Computed values

N,H-codoped monoclinic HfO₂ (P21/c) with N on 3.12% and H on 3.12% of anion sites, stress-free, Hf32O60N2H2 cell by r2SCAN+rVV10 (remark: not checked against measurements) → direction-averaged optical permittivity 4.68